First-principles data

HSE06 ΔSCF predicts that an O atom (bonded to 2 Hf at 1.89 to 2.06 Å with an angle of 132°; 3.4 Å from the defect's centre; 3.2 Å into the amorphous HfO2 from the SiO2/HfO2 interface nearest the channel's lower face) at interstitial H (charge -1; 3.7 Å into the amorphous HfO2 from the SiO2/HfO2 interface nearest the channel's lower face) in a stack of HfO₂/SiO₂/Si(110) (remark: atoms' shifts narrowly missed their lab check; one small model of the interface; includes a wider rearrangement of the stack; includes this model's interface dipole) has a ΔEB(O 1s) relative to the average inside the defect-free amorphous SiO₂ on the upper channel surface of -2.84 eV.
LAK ΔSCF on r2SCAN geometries predicts that an O atom (of a hydroxyl; neighbours Ga at 1.88 Å (which has 4 O), Zn at 2.03 Å (4 O); H at 0.985 Å; 0.99 Å from the defect) at interstitial H (charge -1; as a hydroxyl; nearest metals Zn at 2.2 Å, Zn at 2.4 Å, Ga at 2.4 Å, Zn at 2.7 Å and Zn at 2.8 Å) in a-InGaZnO (In:Ga:Zn = 1:3:6) (remark: a learned potential made the glass; metals trap two of the electrons, and in HSE06 such forms are almost never as stable as charge +1; includes a lasting rearrangement of the glass; without the cell's charged background, about 0.2 eV higher per unit of positive charge) has an O 1s chemical shift in binding energy, referenced to the average of all O sites in the defect-free film of 1.83 eV.